Q: What does r²SCAN give for HfTi12 (P63/m) (slab: large)?
A: The Ead of Cl using r²SCAN is -3.05 eV, the energy of adsorption of OH (r²SCAN meta-GGA) is -2.99 eV and the r2SCAN adsorption energy of Cl relative to that of OH is -0.06 eV.

Measurements on SiO2 (amorphous) find a mean surface energy of 0.26 J/m² (296 K, total surface energy (enthalpy), heat of solution).
Q: What does r2SCAN+rVV10 give for a (10-14) slab of pure-silica chabazite (SiO2) (R-3m) (remark: may be polar)?
A: The specific surface energy is 1.18 J m⁻².

Q: What does r²SCAN give for SrCo2GeN (Cmcm)?
A: The net magnetic moment μ is 0.00 μ_B/atom.

Q: What does r²SCAN give for Cu2Sc2O5 (Pna21)?
A: The shear modulus G is 68 GPa and the E-modulus is 178 GPa.